Calculated properties

compound  space group  theory  remark  atomic volume [A^3/atom]
B2 TiCo  Pm-3m  DFT (LDA)  doubtful  12.2
SnPb2SSe2  P-3m1  DFT-PBEsol  -  26.8